Simulation summary

Cd5SnS5Se (Cm, monoclinic) by DFT (r2SCAN) (remark: doubtful) => directional harmonic mean hole mass ⟨1/mh*⟩⁻¹ 1.640 m_0
Pd4Ag2ZnGa (P4/mmm) by hybrid DFT (HSE06) => calculated band-gap energy 0.00 eV
CaRhCoP2 (I-4m2, tetragonal) by BLYP => calculated band-gap energy 0.00 eV
Y3CuO6 (P-1, triclinic) by DFT (PBEsol) (remark: without LO-TO splitting) => highest optical phonon frequency at Γ 632 cm⁻¹
Cr8Ni (I4/mmm, tetragonal) by MACE-MPA-0 (machine-learned potential) => average volume per atom 11.7 Å3/atom
UCo5Si3 (P4/mmm), +2.25% biaxial strain in the (001) plane, other dimensions held by DFT (PBEsol) (remark: doubtful: a control may not isolate what it is meant to, or may not be quite as described) => electronic density of states near the Fermi level (within about 0.2 eV) 1.552 states/eV per atom, maximum atom-resolved spin moment 1.450 μB
MgNiGaO4 (Imma), -0.5% biaxial strain in the (100) plane by BEEF-vdW => electronic density of states near the Fermi level (within about 0.4 eV) 0.189 states/eV per atom, spin polarization near the Fermi level 79.88 %, maximum atom-resolved spin moment 0.768 μB
sulvanite-type NbCu3Te4 by DFT (PBEsol) => ΔEf -0.22 eV atom⁻¹
Be2Zn2STe3 (Pmm2, orthorhombic), under 0.5 GPa by TASK => calculated band-gap energy 2.74 eV
Fe5In2Si (Fmmm) by DFT (PBEsol) (remark: not the ground state) => net magnetization 0.00 Bohr magnetons per atom
ZrGaAl2 (P4/mmm, tetragonal) by r2SCAN+rVV10 (remark: doubtful: it includes the strain energy of another functional's geometry) => ΔEf -0.50 eV atom⁻¹
HfW4Si3C8 (P3m1, trigonal), +3% isotropic strain within the (0001) plane by DFT (r2SCAN) => lattice constant a 3.260 Å, c-axis length 22.15 Å, crystal density 8.916 g/cc, mean NN distance 1.978 Å, minimum first-shell coordination distance d_min of C 1.921 Å, longest C–X distance (X = first-shell neighbor) 2.204 Å
Ga4SbAs3 (Cm, monoclinic), -1.5% uniaxial deformation along [001] by DFT-LDA => average volume per atom 23.7 Å3/atom
MgZr2Mo (P4/mmm, tetragonal), +2.25% uniaxial deformation along [001] by PET-MAD-S 1.6 (machine-learned potential) => average volume per atom 21.3 Å3/atom
Bi8Te3 (R-3m, rhombohedral), -0.5% isotropic strain within the (0001) plane by GFN1-xTB (tight binding) => strain-induced change in total energy 0.346 meV/atom, mean biaxial stress (tension positive) -0.329 GPa
ScVFe2C (P4/mmm, tetragonal) by DFT (PBEsol) => lowest q = 0 optical phonon frequency ν_opt (minus sign if imaginary) 81.28 cm⁻¹